Computed values

At the PBEsol on rescaled r²SCAN geometries level, an added chlorine atom in amorphous TaC (in one cell, at the highest saddle of the easiest endless path, with nearby atoms Ta 2.36, Ta 2.39, Ta 2.44, C 2.50, C 2.50, Ta 2.86, Ta 2.97 Å away, without zero-point energy) (remark: not checked against measurements; an unconverged hop may be higher; for H in metallic glasses such barriers are mostly above the measured ones; a learned potential made the glass) shows a per-atom permeation barrier relative to gaseous Cl₂ of 4.24 eV.